Calculated properties

Q: What does HSE give for K4NiPdS4 [#12]?
A: The minimum first-shell distance around Pd is 2.368 Å and the distance from Pd to its farthest first-shell neighbor is 2.368 Å.

Task: estimate the r²SCAN result for RePd6Au2 [#12].
Answer: minimum first-shell distance around Pd 2.705 Å and distance from Pd to its farthest first-shell neighbor 2.936 Å